DFT results

a bilayer of MoSiGeN4 (N-Si-N-Mo-N-Ge-N from the bottom) on MoSi2N4 in AbBcBbA CbBaBbC stacking, sites lettered from the bottom, anions in capitals, strained to a common lattice by r2SCAN+rVV10 (remark: not checked against measurements) => absolute Γ-point VBM position (referenced to the vacuum above) -5.919 eV, layer 1 character of the valence-band maximum (bottom layer = 1) 35 %, layer 2 character of the valence-band maximum (bottom layer = 1) 65 %, conduction band minimum at K relative to the top vacuum level -4.260 eV, projected weight of the lowest-energy conduction band state on layer 1 from the bottom 0.00 %, projected weight of the lowest-energy conduction band state on layer 2 from the bottom 100 %
bilayer of GaSe-type Ga2SSe (S-Ga-Ga-Se from the bottom) on GaSe in AbbA CaaC stacking, stacking listed bottom to top, anions in uppercase, layers strained to a common in-plane lattice constant by rev-vdW-DF2 with spin-orbit coupling (remark: not checked against measurements) => VBM energy at 0.14 of the way from Γ to K, with the vacuum level above the slab set to zero -5.555 eV, layer 1 character of the valence-band maximum (bottom layer = 1) 65 %, layer 2 character of the valence-band maximum (bottom layer = 1) 35 %, E_C(Γ) − E_vac,top -4.193 eV, projected weight of the lowest-energy conduction band state on layer 1 from the bottom 14 %, projected weight of the lowest-energy conduction band state on layer 2 from the bottom 86 %
single CuInP₂S₆-type layer of CuInP₂Se₆, ε_biaxial = +4%, optimized from a polar input structure, P along +z by DFT-LDA (remark: not checked against measurements) => E_VBM − E_vac (top side) -5.806 eV, conduction band edge with respect to the vacuum level above the slab -5.042 eV
a 6-layer stack of WS2 in AbA BcB CaC AbA CaC AbA stacking, sites lettered from the bottom, anions in capitals by HSE06 on r2SCAN+rVV10 geometries (remark: not checked against measurements) => absolute Γ-point VBM position (referenced to the vacuum above) -5.541 eV, layer 1 character of the valence-band maximum (bottom layer = 1) 1 %, layer 2 character of the valence-band maximum (bottom layer = 1) 8 %, layer 3 character of the valence-band maximum (bottom layer = 1) 25 %, layer 4 character of the valence-band maximum (bottom layer = 1) 38 %, layer 5 character of the valence-band maximum (bottom layer = 1) 23 %
a bilayer of HfSSe (Se-Hf-S from the bottom) on SnS2 in AbC BcA stacking, sites lettered from the bottom, anions in capitals, strained to a common lattice by r2SCAN+rVV10 (remark: not checked against measurements) => absolute Γ-point VBM position (referenced to the vacuum above) -6.068 eV, layer 1 character of the valence-band maximum (bottom layer = 1) 0.00 %, layer 2 character of the valence-band maximum (bottom layer = 1) 100 %, E_CBM at M w.r.t. the vacuum above the top surface -5.155 eV, projected weight of the lowest-energy conduction band state on layer 1 from the bottom 74 %, projected weight of the lowest-energy conduction band state on layer 2 from the bottom 26 %
bilayer of ZrSSe (S-Zr-Se from the bottom) in AbC AbC stacking, sites labeled bottom to top, uppercase for anions and lowercase for cations by HSE06 on r2SCAN+rVV10 geometries (remark: not checked against measurements) => absolute Γ-point VBM position (referenced to the vacuum above) -6.476 eV, layer 1 character of the valence-band maximum (bottom layer = 1) 24 %, layer 2 character of the valence-band maximum (bottom layer = 1) 76 %, E_CBM at M w.r.t. the vacuum above the top surface -5.084 eV, projected weight of the lowest-energy conduction band state on layer 1 from the bottom 70 %, projected weight of the lowest-energy conduction band state on layer 2 from the bottom 30 %
bilayer of α-In2Se3-type In2Te3 (fourfold side down) on α-In2Se3-type In2Te3 (fourfold side up) in AcBbA BaAcB stacking, sites labeled bottom to top, uppercase for anions and lowercase for cations by rev-vdW-DF2 (remark: not checked against measurements) => E_VBM − E_vac (top side) -5.631 eV, conduction band edge with respect to the vacuum level above the slab -5.265 eV
parallel bilayer of H-WTe2 on PtS2 in AbC AbA stacking, stacking listed bottom to top, anions in uppercase, layers strained to a common in-plane lattice constant by r2SCAN+rVV10 (remark: not checked against measurements) => E_VBM(K) − E_vac (top side) -4.871 eV, layer 1 character of the valence-band maximum (bottom layer = 1) 2 %, layer 2 character of the valence-band maximum (bottom layer = 1) 98 %, CBM with respect to the top-surface vacuum level (at 0.46 of the distance from Γ to M) -4.307 eV, projected weight of the lowest-energy conduction band state on layer 1 from the bottom 92 %, projected weight of the lowest-energy conduction band state on layer 2 from the bottom 8 %
PtSSe (S-Pt-Se upward) on PtSe₂, AbC BaC stacked heterobilayer, stacking listed bottom to top, anions in uppercase, layers strained to a common in-plane lattice constant by rev-vdW-DF2 with spin-orbit coupling (remark: not checked against measurements) => VBM energy at 0.24 of the way from Γ to K, with the vacuum level above the slab set to zero -4.953 eV, layer 1 character of the valence-band maximum (bottom layer = 1) 60 %, layer 2 character of the valence-band maximum (bottom layer = 1) 40 %, CBM with respect to the top-surface vacuum level (at 0.50 of the distance from Γ to M) -4.496 eV, projected weight of the lowest-energy conduction band state on layer 1 from the bottom 31 %, projected weight of the lowest-energy conduction band state on layer 2 from the bottom 69 %